monoclinic HfO2 [P21/c], In on Hf's site next to Nb on Hf's site, net spin 0 μB at charge 0 and 1 μB at charge -1 / r2SCAN / total mass-weighted distortion ΔQ (0/-1) 1.31 amu^½ Å / maximum ionic displacement between the 0 and -1 charge states 0.10 angstrom
GaAs (gallium arsenide), Ga_As–Hᵢ pair, spin magnetic moments of 1 and 0 μB in charge states 0 and -1, respectively / DD-r2SCAN / total mass-weighted distortion ΔQ (0/-1) 2.25 amu^½ Å / maximum ionic displacement between the 0 and -1 charge states 0.11 angstrom